Formula	Space group	Case	Theory	Result
orthorhombic La5Mg6Sr	Immm	(100) surface, 8.3 Å thick film	HSE06	density of states within about 0.2 eV of the Fermi level 0.824 states/eV per atom
monoclinic BeI3Rb	C2/m	substitutional selenium impurity at the iodine site (3-fold site), 1 out of 18	HSE06	substitution energy 1.26 eV